First-principles data

| crystal | space group | theory | remark | result |
|---|---|---|---|---|
| TaWTi2C4 | Pmm2 | r2SCAN | - | density 9.686 g/cm³; mean distance to the nearest neighbour 2.192 Å; lattice constant a 2.995 Å; lattice constant b 5.581 Å; lattice constant c 5.217 Å; mean distance from the Ti site to its 6 nearest neighbours 2.245 Å |
| CaAu2AgZn2 | P-3m1 | PBEsol | without LO-TO splitting | top optical phonon 199 cm-1 |
| PbGe2Si5 | Cm | PBEsol | - | energy of formation 0.2 eV/atom |
| Zr3VO | Pm-3m | PBEsol+U | - | volume 17 Å³/atom |